Calculated properties

| Compound | Case | Theory | Remark | Result |
|---|---|---|---|---|
| PH3 on clean Cu(111) | molecular adsorption, coverage 1.14 nm⁻² | rev-vdW-DF2 | the same calculation in r2SCAN+rVV10 missed its lab check | energy of adsorption, negative when adsorption is favorable -0.79 eV |
| HF adsorbed on H-terminated Si(111), with one H on each top Si atom | molecular adsorption, coverage 0.87 nm⁻² | r2SCAN+rVV10 | not checked against measurements | energy of adsorption, negative when adsorption is favorable -0.14 eV |
| CO* on Mo(110) | - | rev-vdW-DF2 | this method missed its lab check | Ead (negative = bound) -1.97 eV; formation energy w.r.t. CH4(g) + H2O(g) + H2(g) 0.78 eV |
| H2O adsorbed on an amorphous Si3N4 surface carrying 4.3 NH2 and 4.3 NH groups per nm² | molecular adsorption, coverage 0.86 nm⁻² | RPA+rSE@PBEsol//r2SCAN+rVV10 | not checked against measurements; one small patch, and a learned potential made the glass; the surface is metastable, as it has a lower form | energy of adsorption, negative when adsorption is favorable -0.70 eV |
| Hf(NMe2)4 adsorbed on amorphous HfO2 with 6.7 OH per nm² | molecular adsorption, coverage 0.84 nm⁻² | ωB97M-V//r2SCAN+rVV10 | not checked against measurements; one small patch, and a learned potential made the glass; at best metastable, as a reacted form is lower in r2SCAN+rVV10; a bond of the surface opens | energy of adsorption, negative when adsorption is favorable -2.24 eV |
| atomic H adsorbed on amorphous Si2N2O with 1.7 NH2, 3.4 OH and 3.4 NH per nm² | coverage 0.85 per nm² | r2SCAN+rVV10 | not checked against measurements; one small patch, and a learned potential made the glass; the surface is metastable, as it has a lower form | energy of adsorption, negative when adsorption is favorable -0.17 eV; energy of adsorption from half an isolated H2 molecule 2.16 eV |
| CH3COOH adsorbed on bare Al(111) | molecular adsorption, coverage 0.91 nm⁻² | rev-vdW-DF2 | the same calculation in r2SCAN+rVV10 missed its lab check | energy of adsorption, negative when adsorption is favorable -0.93 eV |
| EtOH adsorbed on dried amorphous SiO2, with strained, exposed Si and 1.4 free OH per nm² | molecular adsorption, coverage 0.69 nm⁻² | RPA@PBEsol//r2SCAN+rVV10 | the same calculation in CCSD(T)-corrected RPA+rSE missed its lab check; one small patch, and a learned potential made the glass; the surface is metastable, as it has a lower form | energy of adsorption, negative when adsorption is favorable -1.31 eV |
| adsorbed HCp on the (100) surface of HfN terminated by both hafnium and nitrogen | - | r2SCAN+rVV10//rev-vdW-DF2 | the same calculation in rev-vdW-DF2 missed its lab check; the program warned about an electronic state | Ead (negative = bound) -2.26 eV; formation energy ΔEf with respect to gaseous CH4 and H2 4.50 eV |
| Si(nPr)Cl3 adsorbed on amorphous Al2O3 with 7.2 OH per nm² | molecular adsorption, coverage 0.90 nm⁻² | r2SCAN+rVV10 | not checked against measurements; one small patch, and a learned potential made the glass; the surface is metastable, as it has a lower form; at best metastable, as a reacted form is lower in r2SCAN+rVV10; a bond of the surface opens | energy of adsorption, negative when adsorption is favorable -0.96 eV |
| SiMe4 adsorbed on bare rutile TiO2(110) | molecular adsorption, coverage 0.87 nm⁻² | ωB97M-V//r2SCAN+rVV10 | not checked against measurements; depends on the slab's thickness | energy of adsorption, negative when adsorption is favorable -0.87 eV |
| atomic sulfur on the ruthenium (0001) surface with all fcc hollow sites occupied by hydrogen | θ = 0.99 nm⁻² | vdW-DF2 | not checked against measurements | energy of adsorption, negative when adsorption is favorable -3.32 eV |
| HfCp2Cl2 adsorbed on diamond(100)-(2×1), with one H on each dimer atom | molecular adsorption, coverage 0.99 nm⁻² | r2SCAN+rVV10 | not checked against measurements | energy of adsorption, negative when adsorption is favorable -0.65 eV |
| HCHO adsorbed on CsCl-type RuSi(110) with Ru/Si termination | - | rev-vdW-DF2 | this method missed its lab check | Ead (negative = bound) -0.96 eV; formation energy w.r.t. CH4(g) + H2O(g) + H2(g) 1.37 eV |
| CH3CN adsorbed on the N/Ti-terminated TiN(100) surface | - | rev-vdW-DF2 | this method missed its lab check | Ead (negative = bound) -0.68 eV; formation energy w.r.t. CH4(g) + NH3(g) + H2(g) 2.72 eV |
| HCHO adsorbed on Ir(111) | - | optB88-vdW//rev-vdW-DF2 | the same calculation in rev-vdW-DF2 missed its lab check; some starts fell apart, so it may be short-lived | Ead (negative = bound) -1.03 eV; formation energy w.r.t. CH4(g) + H2O(g) + H2(g) 1.23 eV |